At the rev-vdW-DF2//r2SCAN+rVV10 level, the reaction [C5H7O2]* + Hf(NMe2)4 → NMe2* + [C5H7O2]Hf(NMe2)3* (Hf(NMe2)4 = tetrakis(dimethylamido)hafnium) at a full inhibitor layer of acetylacetone (enol) (bound by Hacac → C5H7O2* + ½ H2; 3.3 per nm²) on bare Mo(110) (1.54 nm² cell) (remark: not checked against measurements) shows a reaction energy (from the separated reactants to the adsorbed products) of 1.35 eV.
At the HSE06-D3(BJ)//r2SCAN+rVV10 level, the reaction O-H* + MoO2Cl2 → O-MoO2Cl* + HCl on monoclinic HfO₂(-111) hydroxylated to 2.3 OH/nm² at terminal sites and 2.3 OH/nm² at bridging sites (surface cell area 1.31 nm²) (remark: not checked against measurements) shows a reaction energy (from the separated reactants to the adsorbed products) of -2.35 eV, a reaction energy (from the separated reactants to the separated products) of -1.81 eV and a desorption energy of the gaseous product of 0.54 eV.